Calculated properties

B2GP-PLYP-D3(BJ)//ωB97X-D3(BJ) run on the gas-phase dissociative ionization e⁻ + GeMe3(Me-amd) → GeMe2(Me-amd) + CH3⁺ + 2 e⁻, Me-amd: N,N'-dimethylacetamidinato (remark: not checked against measurements) finished: thermochemical threshold at 0 K = 13.14 eV